Formula & Symmetry & Case & Theory & Result & observed \\
\hline
PbNb2O6 & Pmma & - & M06-SX & strong-absorption onset (α = 10 μm⁻¹) 4.526 eV; optical reflectivity at a wavelength of 589 nm 16.00 %; refractive index at 589 nm 2.333; 589 nm extinction coefficient 0.000; refractive index at 193 nm 2.701; 193 nm extinction coefficient 1.588 & PbNb2O6 (phase not stated): refractive index 2.4 (at 671 nm, least principal value) \\
2H-YCuO$_2$ & No. 194 & - & hybrid DFT (HSE06) & strong-absorption onset (α = 10 μm⁻¹) 4.168 eV; optical reflectivity at a wavelength of 589 nm 11.22 %; refractive index at 589 nm 2.007; 589 nm extinction coefficient 0.000; refractive index at 193 nm 1.642 & - \\
CSe$_2$ & No. 167 & pressure: 1 GPa & DD-r²SCANH & strong-absorption onset (α = 10 μm⁻¹) 4.052 eV; optical reflectivity at a wavelength of 589 nm 16.77 %; refractive index at 589 nm 2.387; 589 nm extinction coefficient 0.000; refractive index at 193 nm 0.499; 193 nm extinction coefficient 1.383 & - \\
Ag$_2$CdSnTe$_4$ & No. 121 & uniaxial strain ε = -2% along [001] & M11 & strong-absorption onset (α = 10 μm⁻¹) 4.644 eV; optical reflectivity at a wavelength of 589 nm 16.47 %; refractive index at 589 nm 2.366; 589 nm extinction coefficient 0.000; refractive index at 193 nm 2.467; 193 nm extinction coefficient 0.823 & - \\
CsFeO$_6$I & No. 149 & pressure: 5 GPa & DFT (r2SCAN) & strong-absorption onset (α = 10 μm⁻¹) 2.732 eV; refractive index at 589 nm 2.333; 589 nm extinction coefficient 0.001; refractive index at 193 nm 1.430 & - \\
ordered Mg$_{0.5}$Zn$_{0.5}$S$_{0.25}$Se$_{0.75}$ & No. 113 & - & WC & strong-absorption onset (α = 10 μm⁻¹) 3.166 eV; optical reflectivity at a wavelength of 589 nm 23.38 %; refractive index at 589 nm 2.862; 589 nm extinction coefficient 0.165; refractive index at 193 nm 2.147; 193 nm extinction coefficient 1.827 & - \\
InPbGaF$_6$ & No. 149 & - & SCAN+rVV10 & strong-absorption onset (α = 10 μm⁻¹) 3.727 eV; optical reflectivity at a wavelength of 589 nm 8.078 %; refractive index at 589 nm 1.794; 589 nm extinction coefficient 0.000; refractive index at 193 nm 1.484; 193 nm extinction coefficient 0.565 & - \\
CaSnO3 & P4/mbm & - & r²SCAN+D3(BJ) & strong-absorption onset (α = 10 μm⁻¹) 4.427 eV; optical reflectivity at a wavelength of 589 nm 11.00 %; refractive index at 589 nm 1.992; 589 nm extinction coefficient 0.000; refractive index at 193 nm 2.430; 193 nm extinction coefficient 0.439 & - \\
ZrS2O6 & P-3m1 & - & r²SCAN+D3(BJ) & strong-absorption onset (α = 10 μm⁻¹) 4.809 eV; optical reflectivity at a wavelength of 589 nm 9.945 %; refractive index at 589 nm 1.921; 589 nm extinction coefficient 0.000; refractive index at 193 nm 2.081; 193 nm extinction coefficient 1.238 & - \\
YGeTaO$_6$ & No. 149 & -1% (0001) biaxial strain & DFT (r2SCAN) & strong-absorption onset (α = 10 μm⁻¹) 4.804 eV; optical reflectivity at a wavelength of 589 nm 12.48 %; refractive index at 589 nm 2.092; 589 nm extinction coefficient 0.000; refractive index at 193 nm 2.067; 193 nm extinction coefficient 0.752 & - \\
Al$_6$As$_5$Sb & No. 6 & - & v2-sregTM & strong-absorption onset (α = 10 μm⁻¹) 2.865 eV; optical reflectivity at a wavelength of 589 nm 31.14 %; refractive index at 589 nm 3.525; 589 nm extinction coefficient 0.032; refractive index at 193 nm 1.193; 193 nm extinction coefficient 2.605 & - \\
B20 RuGe & - & uniaxial strain ε = +1.5% along [001] & DFT (r2SCAN) & strong-absorption onset (α = 10 μm⁻¹) 0.785 eV; optical reflectivity at a wavelength of 589 nm 54.09 %; refractive index at 589 nm 5.061; 589 nm extinction coefficient 2.713; refractive index at 193 nm 2.605; 193 nm extinction coefficient 2.658 & - \\
MgAl$_2$SnO$_6$ & No. 164 & pressure: 1.5 GPa & HSE06+D3 & strong-absorption onset (α = 10 μm⁻¹) 6.384 eV; optical reflectivity at a wavelength of 589 nm 7.035 %; refractive index at 589 nm 1.722; 589 nm extinction coefficient 0.010; refractive index at 193 nm 1.930; 193 nm extinction coefficient 0.159 & - \\
CuAlS2 & Fdd2 & - & HSEsol & strong-absorption onset (α = 10 μm⁻¹) 4.151 eV; optical reflectivity at a wavelength of 589 nm 17.98 %; refractive index at 589 nm 2.473; 589 nm extinction coefficient 0.000; refractive index at 193 nm 2.273; 193 nm extinction coefficient 0.988 & CuAlS2 (chalcopyrite, I-42d): refractive index 2.4 \\
Cd$_4$Hf$_3$SnO$_{12}$ & No. 2 & - & TPSS & strong-absorption onset (α = 10 μm⁻¹) 3.763 eV; optical reflectivity at a wavelength of 589 nm 15.80 %; refractive index at 589 nm 2.320; 589 nm extinction coefficient 0.000; refractive index at 193 nm 2.434; 193 nm extinction coefficient 1.332 & - \\
KCrOsO$_6$ & No. 149 & - & DFT (r2SCAN) & strong-absorption onset (α = 10 μm⁻¹) 0.659 eV; optical reflectivity at a wavelength of 589 nm 18.30 %; refractive index at 589 nm 2.457; 589 nm extinction coefficient 0.280; refractive index at 193 nm 1.537; 193 nm extinction coefficient 0.932 & - \\